Calculated properties

Within rVV10, LaYSc2Ge2O10 [C2] (remark: doubtful: it includes the strain energy of another functional's geometry) is found to have an energy relative to the composition-weighted average of LaScGeO5 and YScGeO5 in their C2/c forms of -0.286 meV atom⁻¹.